Calculated properties

We ran DFT-r2SCAN on Na2RuTaO6 (P21/c) and found that its density ρ is 6.30 g/cm³, its formation energy ΔEcp relative to the most competing phases is 20 meV/atom and its E_coh is 5.47 eV per atom.